DFT results

At the HSE06-D3(BJ)//r²SCAN+rVV10 with a ωB97M-V cluster correction level, the reaction N-SiH3* + NH2 → N-SiH2* + NH3 (hydrogen abstraction by a radical; following N-H* + SiH3(NiPr2) → N-SiH3* + HNiPr2; the grafted Si is bonded to one NH of the surface) on β-Si₃N₄(0001) surface with 6.0 NH₂/nm² and 6.0 NH/nm² (1.50 nm² cell) (remark: not checked against measurements) shows an activation energy Ea measured from the adsorbed state of 0.10 eV, a saddle-point energy relative to the reactant asymptote of 0.01 eV, a reverse energy barrier from the product state before desorption of 1.02 eV and an overall energy barrier including desorption (largest rise from any state to a subsequent one) of 0.16 eV.
At the rev-vdW-DF2//r²SCAN+rVV10 level, the reaction O-H* + Hf(OtBu)4 → O-Hf(OtBu)3* + tBuOH (Hf(OtBu)4 = tetrakis(tert-butoxo)hafnium) at a full inhibitor layer of butylphosphonic acid (bound by BuPO3H2 + OH* → PC4H10O3* + H2O; 3.4 per nm²) on amorphous SiO₂ with 4.1 OH per 100 Å² of surface (1.45 nm² cell) (remark: not checked against measurements; crowded by its periodic images; from a constrained structure, not a true saddle; one patch of a glass that a learned potential made; other bonds change too; the slab has a lower form) shows an activation barrier relative to the adsorbed state of 7.49 eV.